First-principles data

crystal & method & remark & result \\
\hline
Pt(111)–BaF$_2$(111) interface & r²SCAN+rVV10 & - & film–substrate separation 2.30 angstrom \\
P42/nmc HgI2(001) on Pm-3m BaSnO3(100) & r²SCAN+rVV10 & - & separation work 0.332 J/m²; shortest distance across the interface 2.41 angstrom; dipole-induced potential shift at the interface 1.34 eV \\
vertical WS$_2$/ZrNI heterostructure of monolayers & r²SCAN+rVV10 with HSE06 band edges & this method failed a lab check: barrier for holes & valence-band edge of ZrNI above that of WS$_2$ 0.464 eV \\
hexagonal PtSb(10-10) covered by hexagonal V$_2$AlC(0001), lattice match 3 & r²SCAN+rVV10 & - & separation work 3.27 J/m²; shortest distance across the interface 2.51 angstrom; CPD 0.223 eV \\